Computed values

According to optB88-vdW, the (010) HgZn2O3 surface (No. 43) (slab thickness = 15.3 Å) (remark: doubtful: it includes the strain energy of another functional's geometry) has a surface energy of 1.2 J/m2. According to TM, the (10-10) Pd2Cu7 surface (No. 162) (slab thickness = 7.8 Å) (remark: doubtful: it includes the strain energy of another functional's geometry) has a surface energy of 2.1 J/m2. At the r2SCAN level, the (10-11) PdAu2 surface (No. 166) (slab thickness = 13.5 Å) shows a surface energy of 1.4 J/m2. According to PBEsol, the (110) surface of CrIrGa2 (Fm-3m) (4.3 Å film) has a surface energy of 1.5 J/m2. According to SOGGA, the (101) Au5Cu4Ge surface (No. 123) (slab thickness = 12.2 Å) (remark: doubtful: it includes the strain energy of another functional's geometry) has a surface energy of 1.4 J/m2. At the r2SCAN level, the (100) surface of CoCu4Al5 (C2/m) (10.0 Å film) shows a surface energy of 1.8 J/m2. At the MEAM (force field) level, the (0001) CoPd surface (No. 166) (slab thickness = 8.4 Å) shows a surface energy of 1.4 J/m2. At the WC level, the (001) surface of Zr6Ru5Pd (Immm) (13.8 Å film) (remark: doubtful: it includes the strain energy of another functional's geometry) shows a surface energy of 2.3 J/m2. At the r2SCAN level, the (11-20) surface of MgZn2P2 (P-3m1) (7.8 Å film) shows a surface energy of 0.9 J/m2. At the optPBE-vdW level, the (10-10) UOs2 surface (No. 194) (slab thickness = 4.7 Å) (remark: doubtful: it includes the strain energy of another functional's geometry) shows a surface energy of 2.6 J/m2. According to PBEsol, the (10-11) Pd2CuIn4 surface (No. 166) (slab thickness = 7.3 Å) has a surface energy of 0.8 J/m2. At the r2SCAN+rVV10 level, the (10-10) Ni6Cu3Sn2Sb surface (No. 164) (slab thickness = 7.2 Å) shows a surface energy of 1.6 J/m2. According to r2SCAN+SOC, the (100) Cs2TiClBr5 surface (No. 107) (slab thickness = 7.5 Å) (remark: doubtful: it includes the strain energy of another functional's geometry) has a surface energy of 0.1 J/m2. At the PET-OMAD-S (machine-learned potential) level, the (100) AgCu4 surface (No. 129) (slab thickness = 10.8 Å) shows a surface energy of 1.7 J/m2. At the r2SCAN level, the (100) CaNi2In2 surface (No. 139) (slab thickness = 4.3 Å) shows a surface energy of 1.0 J/m2. At the r2SCAN level, the (110) Co4PdNi surface (No. 38) (slab thickness = 6.4 Å) (remark: doubtful: it includes the strain energy of another functional's geometry) shows a surface energy of 2.2 J/m2. According to r2SCAN+SOC, the (001) NbW6Mo5 surface (No. 71) (slab thickness = 6.7 Å) (remark: doubtful: it includes the strain energy of another functional's geometry) has a surface energy of 3.4 J/m2. At the HISS level, the (11-20) surface of CdGa2HfO6 (P-3m1) (3.4 Å film) (remark: doubtful: it includes the strain energy of another functional's geometry) shows a surface energy of 0.6 J/m2. According to PBEsol, the (11-20) V3Mo2 surface (No. 166) (slab thickness = 6.3 Å) has a surface energy of 3.1 J/m2. At the rev-vdW-DF2 level, the (10-10) surface of La3RhAl3Sn2 (P-62m) (6.4 Å film) (remark: doubtful: it includes the strain energy of another functional's geometry) shows a surface energy of 1.0 J/m2. According to SevenNet-l3i5 (machine-learned potential), the (110) Li2CdGeS4 surface (No. 31) (slab thickness = 10.2 Å) has a surface energy of 0.3 J/m2. According to r2SCAN, the (110) CsZnInP2 surface (No. 12) (slab thickness = 11.9 Å) has a surface energy of 0.5 J/m2. At the r2SCAN level, the (110) surface of Ni3Te2Se4 (C2/m) (3.6 Å film) shows a surface energy of 0.5 J/m2. According to HSE06, the (010) Ag4CuIn surface (No. 38) (slab thickness = 4.4 Å) (remark: doubtful: it includes the strain energy of another functional's geometry) has a surface energy of 0.9 J/m2. According to WC, the (100) surface plane of dicobalt nitride (Co2N) (No. 58) (slab thickness = 10.6 Å) (remark: doubtful: it includes the strain energy of another functional's geometry) has a surface energy of 3.2 J/m2. According to PET-OMAD-S (machine-learned potential), the (001) CaAg3Ga3 surface (No. 11) (slab thickness = 8.9 Å) has a surface energy of 0.9 J/m2. At the r2SCAN+rVV10 level, the (10-10) surface of Ni2H (P-3m1) (10.9 Å film) (remark: doubtful: it includes the strain energy of another functional's geometry) shows a surface energy of 2.5 J/m2. At the r2SCAN+SOC level, the (100) surface of Zn6S5Se (C2) (5.7 Å film) (remark: doubtful: it includes the strain energy of another functional's geometry) shows a surface energy of 0.6 J/m2. According to PBEsol, the (001) surface of V5Al2 (C2/m) (19.9 Å film) has a surface energy of 2.7 J/m2. According to r2SCAN, the (10-10) surface of SrIrZn2 (R-3m) (9.9 Å film) has a surface energy of 1.3 J/m2. According to PET-OMAD-S (machine-learned potential), the (110) surface of RhAuCuZn (F-43m) (8.5 Å film) has a surface energy of 1.5 J/m2. According to r2SCAN+SOC, the (110) Pd4CuAl3 surface (No. 123) (slab thickness = 6.4 Å) (remark: doubtful: it includes the strain energy of another functional's geometry) has a surface energy of 1.4 J/m2.